Q: What does PET-OMat-S+D3(BJ) (machine-learned potential) give for K2PtCl6-type Rb$_2$TiCl$_6$?
A: The arithmetic mean of the Voigt and Reuss shear moduli is 7.42 GPa, the Young's modulus (Voigt–Reuss–Hill average) is 19.18 GPa, the elastic constant C$_{11}$ is 21.95 GPa, the elastic constant C$_{12}$ is 12.18 GPa, the elastic constant C$_{44}$ is 9.81 GPa and the Hill-averaged Poisson ratio is 0.293.

Q: What does TM give for HfZr$_2$S$_2$Se$_4$ in Cm?
A: The hole effective mass (harmonic mean over directions) is 0.305 m₀.

Task: estimate the MS0 result for Ir$_3$Pt$_2$Ni in P$\bar{1}$.
Answer: average DOS within approximately ±0.4 eV of the Fermi level 1.185 states/eV per atom

Q: What does GGA-PBEsol give for a Na$_{\mathrm{Ca}}$ center in CaY$_2$ZrAs$_4$ in P2/m (1-in-4 replacement)?
A: The energy of substitution is 2.5 eV.

Q: What does r²SCAN give for In$_6$P$_4$SbAs in C222?
A: The electron effective mass is 0.04 m₀.

Task: estimate the GGA-PBEsol result for Co$_5$Cu in P$\bar{6}$m2.
Answer: average DOS within approximately ±0.2 eV of the Fermi level 0.832 states/eV per atom, spin polarization ratio near the Fermi energy -59.25 %, arithmetic mean of the Voigt and Reuss shear moduli 99.61 GPa, Young's modulus (Voigt–Reuss–Hill average) 260.8 GPa, elastic constant C$_{11}$ 380.4 GPa and elastic constant C$_{12}$ 195.2 GPa

Q: What does LDA give for a (001) slab of MoSn$_2$O$_6$ in P4$_2$/mnm (19.4 Å thick film)?
A: The calculated VBM–CBM gap is 0.0 eV.

Q: What does r²SCAN+D3(BJ) give for a sheet of Pt3SeS5 in Cm (2 layers) (remark: doubtful)?
A: The electron effective mass is 0.39 m₀.

Task: estimate the r²SCAN result for Mg$_4$ZrZn$_5$ in P4/mmm.
Answer: lattice constant a 3.225 Å, c 16.75 Å, density ρ 4.911 g/cm3, average nearest-neighbour interatomic distance 2.819 Å and shortest interatomic distance d$_{min}$ 2.807 Å

Task: estimate the r²SCAN result for SrPo in Fm$\bar{3}$m.
Answer: calculated VBM–CBM gap 2.0 eV

Q: What does HSE06+D3 give for an atomically thin sheet of ScSb$_5$Se$_6$Te$_3$ in Cm (1-layer)?
A: The average nearest-neighbour interatomic distance is 2.808 Å, the vertical height h between the lowest and highest atoms is 6.985 Å, the lattice constant a is 4.044 Å and the lattice parameter b is 21.14 Å.

Q: What does r²SCAN+D3(BJ)-ATM give for a neutral B$_{\mathrm{i}}$ center in YScRuAg in P4mm (vs. pure elements, 32 atoms/cell)?
A: The energy of formation is 0.6 eV.